Computed values

When the Hf-O pair (Hf_In–O_i) in InGaZnO4 in P2/m (Ga and Zn in ordered rows, defect charge +1, In site: In–O 2.17–2.23 Å (×6), and O site: O–Ga 1.94 Å (×1), O–In 2.21–2.23 Å (×3)) is calculated with DFT (r2SCAN) (remark: such values missed their lab check), the O 1s E_B(defective) − E_B(pristine) in the initial-state picture for an atom 3.3 Å from the defect centre is 0.38 eV, the O 1s ΔBE (initial state, defective minus perfect crystal, 2-atom average at 3.9 Å from the defect center) is 0.18 eV, the O 1s E_B(defective) − E_B(pristine) in the initial-state picture for an atom 5.9 Å from the defect centre is 0.68 eV, the O 1s E_B(defective) − E_B(pristine) in the initial-state picture for an atom 6.0 Å from the defect centre is 0.68 eV and the O 1s E_B(defective) − E_B(pristine) in the initial-state picture for an atom 6.1 Å from the defect centre is 0.71 eV.

When the O-O pair (O_i–O_i) in monoclinic Ga2O3 (charge state -2) is calculated with DFT (r2SCAN) (remark: such values missed their lab check), the O 1s ΔBE (initial state, defective minus perfect crystal, 2-atom average at 4.7 Å from the defect center) is -0.98 eV.

We ran DFT (r2SCAN) on the B-Hf pair (B_Si–Hf_Si) in alpha-quartz SiO2 (charge state -1) (remark: such values missed their lab check) and found that its O 1s E_B(defective) − E_B(pristine) in the initial-state picture for an atom 0.7 Å from the defect centre is -2.23 eV, its O 1s E_B(defective) − E_B(pristine) in the initial-state picture for an atom 2.0 Å from the defect centre is -1.90 eV, its O 1s E_B(defective) − E_B(pristine) in the initial-state picture for an atom 2.5 Å from the defect centre is -1.99 eV, its O 1s E_B(defective) − E_B(pristine) in the initial-state picture for an atom 2.6 Å from the defect centre is -1.28 eV, its O 1s E_B(defective) − E_B(pristine) in the initial-state picture for an atom 2.7 Å from the defect centre is -1.96 eV and its O 1s E_B(defective) − E_B(pristine) in the initial-state picture for an atom 2.9 Å from the defect centre is -1.28 eV.

When the Cl-Si pair (Cl_O–Si_Al) in sapphire (Al2O3) (charge state 0) is calculated with DFT (r2SCAN) (remark: such values missed their lab check), the O 1s E_B(defective) − E_B(pristine) in the initial-state picture for an atom 3.9 Å from the defect centre is 0.47 eV.